Task: estimate the ωB97M-V//ωB97X-D3(BJ) result for the gas-phase dissociation CrO2H(OiPr)⁻ → CrO2(OiPr) + H⁻ (remark: not checked against measurements; the double hybrid and the other functionals disagree).
Answer: reaction energy for dissociation at 0 K 4.22 eV

Q: What does ωB97M-V//ωB97X-D3(BJ) give for the gas-phase dissociation Si(SH)4⁺ → Si(SH)3⁺ + SH (remark: not checked against measurements)?
A: The reaction energy for dissociation at 0 K is 1.27 eV.

Task: estimate the ωB97M-V//ωB97X-D3(BJ) result for gas-phase elimination of the OH⁻ anion from HfO(OH)⁻ to leave HfO (remark: not checked against measurements).
Answer: reaction energy for dissociation at 0 K 4.50 eV

Task: estimate the ωB97M-V//ωB97X-D3(BJ) result for the gas-phase dissociation Zn(SiMe3)2⁺ → Zn(SiMe3) + SiMe3⁺ (remark: not checked against measurements).
Answer: reaction energy for dissociation at 0 K 1.93 eV

Task: estimate the ωB97M-V//ωB97X-D3(BJ) result for the CH$_{2}$Br⁻ + H dissociation channel of gas-phase CH$_{3}$Br⁻ (a loose complex of fragments) (remark: not checked against measurements).
Answer: reaction energy for dissociation at 0 K 3.82 eV

Q: What does ωB97M-V//ωB97X-D3(BJ) give for the InF⁺ + OH dissociation channel of isolated InF(OH)⁺ (remark: not checked against measurements)?
A: The reaction energy for dissociation at 0 K is 3.18 eV.

Task: estimate the ωB97M-V//ωB97X-D3(BJ) result for loss of O⁻ from gaseous RhOI⁻ to give RhI (remark: not checked against measurements; unsure, as CCSD(T) disagrees).
Answer: reaction energy for dissociation at 0 K 5.03 eV

Task: estimate the ωB97M-V//ωB97X-D3(BJ) result for the gas-phase dissociation GeMe(OH)2⁺ → Ge(OH)2⁺ + CH3 (remark: not checked against measurements).
Answer: reaction energy for dissociation at 0 K 3.74 eV